Simulation summary

r²SCAN gives the nearest metal to an H on metal at an O vacancy holding one H (charge -1; with two electrons trapped on metals) in amorphous InGaZnO4 (cooled at 270 K/ps) (remark: such values missed their lab check; a learned potential made the glass; most sites may ionize in a larger cell; most sites include a lasting rearrangement of the glass; most sites are probably less stable than at charge +1) a mean absolute ⁶⁷Zn NQCC (C_Q) across 9 sites where that atom is Zn of 27.9 MHz, a lower end of the range of ⁶⁷Zn C_Q magnitudes across 9 sites occupied by zinc of 16.8 MHz, a greatest magnitude of C_Q = e²qQ/h for ⁶⁷Zn among 9 sites where the species is Zn of 53.5 MHz and a standard deviation (1σ) of the magnitude of the ⁶⁷Zn quadrupolar coupling constant C_Q over 9 Zn sites of 13.0 MHz.